Calculated properties

Within HSE06 hybrid DFT, a neutral C interstitial in Ta2Nb4C3N3 (space group P-3m1) (48-atom cell, from the pure elements) (remark: doubtful: it includes the strain energy of another functional's geometry) is found to have a ΔEf of 4.41 eV.
Neutral Te on the S site (Te_S) (site 3 of 3) in In2Ga2S3Te (space group P3m1, no. 156) (32-atom cell, chemical potentials of the pure elements) was studied in r²SCAN+D3(BJ), where its ΔEf equals 0.55 eV.
Neutral Ti on the W site (Ti_W) in TiNbWN3 (space group P3m1, no. 156) (24-atom cell, chemical potentials of the pure elements) was studied in MACE-MPA-0 (machine-learned potential), where its ΔEf equals -2.55 eV.
A neutral missing In atom (v_In) (13-fold site) in Ag4CuIn (space group Cm, no. 8) (36-atom cell, chemical potentials of the pure elements) was studied in PET-OMAD-S (machine-learned potential), where its ΔEf equals 1.05 eV.